Computed values

w-aluminium nitride, Zn–Hf defect pair (Zn_Al–Hf_Al), -1 charge state, S = 1/2, symmetry close to Cs / PBEsol on HSE06 geometries / integrated spin density summed over all Al sites 0.38 electrons / integrated spin density summed over all Hf sites 0.26 electrons / integrated spin density summed over all N sites 0.35 electrons / integrated spin density summed over all Zn sites 0.00 electrons
sapphire (aluminium oxide), Mg–F defect pair (Mg_Al–F_O), +1 charge state, S = 1/2, symmetry close to C1 / hybrid DFT (HSE06) (remark: HSE06, which gave the structure, may spread the hole too far) / integrated spin density summed over all Al sites -0.02 electrons / integrated spin density summed over all F sites 0.00 electrons / integrated spin density summed over all Mg sites 0.01 electrons / integrated spin density summed over all O sites 1.01 electrons